Calculated properties

Formula; Symmetry; System; Theory; Remark; Result
α-Al2O3; R-3c; N on O's site next to Zn on Al's site, charge +1, spin 1/2, about C1 symmetry, nucleus: Al with 6 O at 1.83 to 1.99 Å, 2.87 Å from the atom with the most spin; HSE; this charge is never the stable one; "²⁷Al nuclear quadrupole coupling constant (NQCC) 5.19 MHz; η_EFG 0.63; Voronoi spin population of the atom 0.007 electrons; atomic s spin population ρ_s (PAW sphere) 0.002 electrons; net p-electron spin within the atom's projector augmented-wave sphere 0.003 electrons; d-projected spin magnetization within the atom's PAW sphere 0.002 electrons"
wurtzite aluminum nitride; -; Mg_Al–O_N, charge +1, spin 1/2, about Cs symmetry, nucleus: Al with 4 N at 1.87 to 1.91 Å, 1.91 Å from the atom with the most spin; PBEsol on HSE06 geometries; -; "²⁷Al nuclear quadrupole coupling constant (NQCC) 3.63 MHz; Voronoi spin population of the atom 0.003 electrons"